DFT results

At the HSE06 level, F on O's site next to a vacancy of Al in α-Al2O3 (space group R-3c) (charge -1, spin 1/2, about C1 symmetry) shows a total aluminum spin population of -0.01 electrons, a total fluorine spin population of 0.00 electrons and a total oxygen spin population of 1.01 electrons. According to r2SCAN+rVV10, H2 adsorbate on a clean AlN(10-10) substrate (coverage 1.08 per nm², reacted: split into H (on N) and H (on Al), 1 H-H bond opened) (remark: not checked against measurements; other products may be lower) has a reaction energy for chemisorption from the gas, with reaction at the surface (negative = exothermic) of -1.37 eV. According to TASK on r2SCAN geometries, Br-doped SnO2 (P42/mnm, 2.08% of O sites substituted, 1.1×10²¹ cm⁻³) (periodic array of neutral dopants, at the undoped r2SCAN lattice, site symmetry m, no spin-orbit coupling) (remark: the same calculation in HSE06 missed its lab check; another form is close in energy, and other methods may prefer it) has a band-filling shift of the absorption edge for as many electrons in the rigid bands of the dopant-free host of 1.405 eV, an optical mass for the same number of electrons added to the frozen bands of the undoped host of 0.414 mₑ and an unscreened Drude plasma frequency of the pure host with equivalent rigid-band electron doping of 1.96 eV. According to r2SCAN+rVV10//rev-vdW-DF2, SiFCH3* → CH3* + SiF* on W(110) (remark: not checked against measurements) has an energy change of the surface reaction, each species adsorbed on its own of -0.97 eV. According to r2SCAN-D4//ωB97X-D3(BJ), gaseous CuO (name: copper monoxide) (remark: not checked against measurements; lacks the spin-orbit correction) has an electron affinity (vertical) of 1.61 eV. According to DD-r2SCAN, the point defect In_As in CuAu-I ordered InGaAs2 (space group P-4m2) (N↑ − N↓ equivalent to 1 μB at q = +1 and 0 μB at q = 0) (remark: such barriers missed their lab check, and real ones can be far lower) has a classical electron trapping barrier from configuration-coordinate potential energy curves, defect charge +1 before capture of 0.05 eV, a Marcus barrier height for electron trapping at the defect with charge +1 of 0.07 eV and an Eb (Marcus), hole capture, q = 0 of 0.00 eV. According to r2SCAN, 3C-SiC (F-43m) containing 3.0×10²¹ cm⁻³ of substitutional P_Si (6.25% of the Si sublattice) (periodic dopants in charge state q = 0, undoped lattice parameters from r2SCAN) (remark: the same calculation in HSE06 missed its lab check) has a relative change in optical effective mass due to spin-orbit coupling for the undoped host with rigid bands at the same electron density of 0.0 %. According to r2SCAN, cubic copper (space group Fm-3m) (fully relaxed (110)[001] shear deformation) has a shear stress based on instantaneous area at a shear strain γ of 1.4% of 1.28 GPa, a shear stress based on instantaneous area at a shear strain γ of 3.5% of 3.19 GPa, a shear stress based on instantaneous area at a shear strain γ of 7% of 6.28 GPa, a shear stress based on instantaneous area at a shear strain γ of 10.5% of 9.12 GPa, a shear stress based on instantaneous area at a shear strain γ of 14% of 11.6 GPa and a shear stress based on instantaneous area at a shear strain γ of 17.5% of 13.7 GPa. According to HSE06, the Σ19 (331)[1-10] symmetric tilt grain boundary in diamond-cubic Si (remark: from thin grains and few k-points, so it can be tenths of an eV off) has a calculated E_gap of 1.17 eV, an energy of the highest occupied state relative to the bulk valence-band top of -0.04 eV and an E_LUL − E_CBM,bulk of -0.01 eV. At the rev-vdW-DF2//r2SCAN+rVV10 level, the reaction Zr* + 4 F* + 2 H(Me2amd)(g) → Zr vacancy + ZrF2(Me2amd)2(g) + 2 HF(g) (Me2amd = N,N'-dimethylacetamidinate) at a top Zr atom (originally bonded to already come out onto the surface, 6.4 Å from its site, and has 6 F) on fluorinated monoclinic ZrO2(-111), with 18.0 F per nm² (in a rebuilt form of the surface, 1.33 nm² cell) (remark: r2SCAN+rVV10 missed its lab check on which materials etch; the surface has many rebuilt forms, and lower ones may exist; the surface is metastable, as it has a lower form) shows an overall reaction energy per removed atom of 2.89 eV. At the HSE06 on r2SCAN+rVV10 geometries level, vacancy-compensated Zn-doped Pca2₁ ZrO2, Zn on 3.12% of cation sites and vacancies on 1.56% of O sites (zero pressure, single Zr31ZnO63 SQS realization, lowest switching path found with all atoms free to move independently, 32 f.u.) shows a calculated band gap Eg (at the transition state) of 5.42 eV. At the ωB97M-V//ωB97X-D3(BJ) level, dissociative electron ionisation of an isolated TaCl4(O2CH) molecule into TaCl4⁺, neutral O2CH and 2 outgoing electrons (remark: not checked against measurements) shows a 0 K thermochemical limit for the reaction of 11.47 eV.